LAK run on NbTaLi2Se6 [R3, #146] (remark: doubtful: it includes the strain energy of another functional's geometry) finished: energy of mixing ΔE_mix (reference states: LiTaSe3 and LiNbSe3, both in space group R3c) = -0.121 meV atom⁻¹